First-principles data

Q: What does HISS give for Au5Sn (R32)?
A: The average DOS within approximately ±0.2 eV of the Fermi level is 0.201 states/eV per atom.